First-principles data

Crystal; Case; Method; Remark; Result
bare α-Al2O3(0001); "Al atom (in C2H5Al; bonded to C, and to 3 O of the surface) of reacted AlEt3 (split into C2H5Al (on O) and 2 × C2H5 (on Al)), coverage 0.73 per nm²"; r2SCAN ΔSCF on r2SCAN+rVV10 geometries; "its lab check passed, but had no case like this; other products may be lower"; "core-level Al 2p3/2 binding-energy shift (relative to the substrate's own line) 0.04 eV; initial-state part of the Al 2p3/2 shift (relative to the substrate's own line) -0.10 eV; final-state (screening) part of the Al 2p3/2 shift (relative to the substrate's own line) 0.14 eV"
amorphous SiO2 with 4.1 OH per nm²; "C atom (in a molecule with no bond to the surface; bonded to 3 H and C) of intact adsorbed BuOH, coverage 0.69 per nm²"; PBEsol ΔSCF on r2SCAN+rVV10 geometries; "not checked against measurements; one small patch, and a learned potential made the glass; the surface is metastable, as it has a lower form"; core-level C 1s binding-energy shift (relative to C bonded to 3 H and C in gaseous BuOH) -1.05 eV